Calculated properties

formula & space group & theory & heat of formation [eV/atom] \\
\hline
Ga$_2$Ir$_2$La & P4/nmm & DFT (r2SCAN) & -0.82 \\